Li$_{2}$CaGeO$_{4}$ (lithium calcium germanate) (I$\bar{4}$2m), +4.5% biaxial strain in (001), no Poisson relaxation; DFT (PBEsol); energy relative to the unstrained cell: 31.03 meV/atom; mean in-plane stress, positive in tension: 9.110 GPa
fcc copper, under uniaxial strain of +2% in the [111] direction; EAM (force field); energy relative to the unstrained cell: 2.780 meV/atom; uniaxial stress, positive in tension: 3.756 GPa
Ge$_{3}$Si (P$\bar{4}$m2), under uniaxial strain of +1.5% in the [001] direction; Tersoff (force field); energy relative to the unstrained cell: 1.723 meV/atom; uniaxial stress, positive in tension: 1.685 GPa
Zn2STe (P-4m2), +3% biaxial strain in the (001) plane; LAK; energy relative to the unstrained cell: 13.39 meV/atom; mean in-plane stress, positive in tension: 2.589 GPa